Q: What does sX-LDA give for triclinic ordered Hf0.75Ti0.25Se2 in P1, no. 1 (remark: doubtful: it includes the strain energy of another functional's geometry)?
A: The mixing enthalpy with respect to Pca21 HfSe2 and Pca21 TiSe2 is 7.991 meV per atom.